DFT results

1. Al2Rh4La3 (C2/m): r²SCAN Al 3p orbital occupancy per atom 1.9, DOS-weighted average of E − EF over occupied Al 3p states -2.84 eV